HSE06 at r2SCAN's lattice run on w-AlN, substitutional gallium impurity at the aluminum site paired with a substitutional silicon impurity at the aluminum site (Ga_Al–Si_Al), charge +1, C1 symmetry, atom: the defect's Si, with 4 N as neighbours finished: single-atom (Einstein) wavenumber (stiffest axis, with all other atoms held) = 564 cm-1
DFT (r2SCAN) run on diamond-cubic Ge (#227), gallium at a substitutional site paired with a lithium interstitial (Ga_Ge–Li_i), at the measured lattice, charge 0, C3v symmetry, atom: the defect's Li, with 1 Ga and 9 Ge as neighbours finished: single-atom (Einstein) wavenumber (stiffest axis, with all other atoms held) = 360 cm-1, single-atom (Einstein) wavenumber (middle axis, with all other atoms held) = 346 cm-1, single-atom (Einstein) wavenumber (softest axis, with all other atoms held) = 342 cm-1
DFT (r2SCAN) run on 4H-SiC (#186), substitutional boron impurity at the carbon site paired with a substitutional chlorine impurity at the carbon site (B_C–Cl_C), 4H polytype, charge -2, C1 symmetry, atom: the defect's B, with 4 Si as neighbours finished: single-atom (Einstein) wavenumber (stiffest axis, with all other atoms held) = 876 cm-1, single-atom (Einstein) wavenumber (middle axis, with all other atoms held) = 817 cm-1, single-atom (Einstein) wavenumber (softest axis, with all other atoms held) = 768 cm-1
hybrid DFT (HSE06) run on hexagonal BN, substitutional oxygen impurity at the nitrogen site paired with a missing boron atom (O_N–V_B), at the measured lattice, charge 0, C2v symmetry, atom: the defect's O, with 2 B as neighbours finished: single-atom (Einstein) wavenumber (stiffest axis, with all other atoms held) = 947 cm-1